Computed values

PBEsol run on Al2In [R-3m] (remark: without LO-TO splitting) finished: highest optical phonon frequency at Γ = 242 1/cm
PET-OMat-S+D3(BJ) (machine-learned potential) run on orthorhombic Bi2S3 (remark: without LO-TO splitting) finished: highest optical phonon frequency at Γ = 296 1/cm
MACE-MPA-0 (machine-learned potential) run on Cs2Ag2ZrS3Se [P1] (remark: without LO-TO splitting) finished: highest optical phonon frequency at Γ = 343 1/cm
PBEsol run on OsLiF6 [R-3] (remark: without LO-TO splitting) finished: highest optical phonon frequency at Γ = 681 1/cm
r2SCAN run on Al2Cd2O5 [R3m] (remark: without LO-TO splitting) finished: highest optical phonon frequency at Γ = 704 1/cm
PET-OMat-S (machine-learned potential) run on PbHgCuAgTe4 [I-4], in the unit cell of AgCuHgGeTe4 (remark: without LO-TO splitting) finished: highest optical phonon frequency at Γ = 192 1/cm
rVV10 run on NbSe2Br2 [C2/m], on the lattice of NbSe2I2 (remark: without LO-TO splitting) finished: highest optical phonon frequency at Γ = 314 1/cm
EAM (force field) run on AlAuTi [Immm] (remark: without LO-TO splitting) finished: highest optical phonon frequency at Γ = 283 1/cm